Calculated properties

When Cu₂HgSeSiTe₃ (space group Cm, monoclinic) is calculated with r2SCAN+SOC, the r²SCAN bandgap including SOC is 0.06 eV.